{"compound": "BiI6Sb", "system": "2D slab", "method": "PET-OMat-S+D3(BJ) (machine-learned potential)", "remark": "doubtful: the cell and its end members may not have kept one structure", "mixing energy relative to isostructural BiI3 and SbI3 sheets [meV atom⁻¹]": 0.516}